Simulation summary

With LDA, we obtain for Zn substituting for In (site 2 of 2) in In2AlGaO6 (R3) (25% Zn) (remark: doubtful: the moment doesn't fit the electron count, so bands are partly filled on this k-mesh) a computed widest gap in the density of states around E_F of 2.222 eV and a computed electronic gap between occupied and empty levels of 0.000 eV.

With PBE, we obtain for a neutral Ni vacancy (6-fold site) in Ni3S4 (Fd-3m) (28-atom cell) an average DOS within approximately ±0.4 eV of the Fermi level of 0.587 states/eV per atom.

Calculations on a free-standing 2D crystal of PbBrI (R3m) (2 layers) with rSCAN yield a computed electronic band gap of 2.90 eV.

Calculations on ordered Si0.5Sn0.375Ge0.125 (P-43m) with r²SCAN yield a frequency of the highest optical mode at Γ in the computed cell of 366.6 cm-1 and an energy relative to the composition-weighted average of SiSn and SiGe in their F-43m forms of 27.31 meV per atom.

Calculations on a neutral native Lu interstitial (Lu(i)) in LuScSi2O7 (C2) (33-atom cell) with PBEsol yield a max. displacement of host atoms of 0.857 Å.

Calculations on a (11-20)-oriented AlB2P3 surface (P3m1) (8.5 Å film) with r²SCAN yield an ionisation energy of 5.38 eV.

Calculations on the (0001) surface of hcp Cu (P63/mmc) (4.2 Å film) with PBE (remark: doubtful: it includes the strain energy of another functional's geometry) yield a surface energy σ of 1.25 J/m^2. As measured, Cu (Fm-3m) has a mean surface energy of 1.65 J/m² (solid-vapour).

Calculations on Mg2CuAg3 (R-3m) with EAM (force field) (remark: doubtful: the cell and its end members may not have kept one structure) yield an energy relative to the composition-weighted average of MgCu2 and MgAg2 in their Fd-3m forms of 3.780 meV per atom.

Calculations on a (11-20)-oriented ordered Mg0.5Zn0.5O surface (R-3m) (7.5 Å film) with HSEsol yield a computed electronic band gap of 2.25 eV. When Mg0.5Zn0.5O (alloy) is measured, the band gap is 4.5 eV (film, metastable solid solution).

Calculations on a (11-20)-oriented Ti2CS surface (P6_3/mmc) (7.9 Å film) with PBEsol yield a vacuum work function of 3.80 eV.

Calculations on ordered Cd0.5Hg0.5S (Pmm2) with PBE yield an a of 4.224 Å, a b-axis length of 4.224 Å and a c of 17.86 Å.

Calculations on Rb4ClF3 (Pm-3m) with PBE+D3 yield a mean atomic volume of 27.6 Å³ per atom.

Calculations on ordered TiNiGe0.5Si0.5 (Pmn2_1) with MACE-MPA-0 (machine-learned potential) yield a bulk modulus B of 161 GPa.

Calculations on a neutral W vacancy (site 1 of 3) in W3MoS4Se4 (Pmm2) (24-atom cell, from the pure elements) with PBE+D3(BJ) yield a formation energy of 6.30 eV.

With PBEsol, we obtain for a (010)-oriented CoPtSi2 surface (Pmc2_1) (17.7 Å film) a vacuum work function of 4.79 eV.

Calculations on TiCrC2 (R-3m) with PBEsol yield a mean atomic volume of 8.9 Å³ per atom.

Calculations on substitutional Pb on the In site (Pb(In)) (site 3 of 3) in ordered InP0.6As0.4 (Cm) (1 in 15) with r²SCAN yield an energy of substitution of 1.53 eV.

With PBE, we obtain for a free-standing 2D crystal of BiSb3SeTe5 an ionisation energy of 4.94 eV.

Calculations on a (11-20)-oriented ordered Ta0.5Nb0.5C surface (P-6m2) (7.6 Å film) with PBE yield a surface energy σ of 2.46 J/m^2.

With PET-MAD-S 1.6 (machine-learned potential), we obtain for the (10-11) surface of corundum-type In2O3 (R-3c) (9.2 Å film) a surface energy σ of 1.73 J/m^2.

Calculations on a free-standing 2D crystal of HfSnSe2Te2 (Pm) (1 layer) with r2SCAN+D3(BJ) (remark: doubtful) yield a vacuum work function of 5.53 eV.

Calculations on MgZrRuGa (F-43m) with PET-OMAD-S (machine-learned potential) (remark: without LO-TO splitting) yield a top zone-centre optical mode of 278 cm-1.

Calculations on a (100)-oriented ScGaO3 surface (C2/m) (6.3 Å film) with PBEsol yield an ionisation energy of 6.66 eV.

With PBE, we obtain for diiron silicide (Fe2Si) (Fmmm) an average DOS within approximately ±0.4 eV of the Fermi level of 0.843 states/eV per atom, a spin polarization near the Fermi level of 21.20 % and a highest spin magnetic moment among all atomic sites of 1.194 μ_B.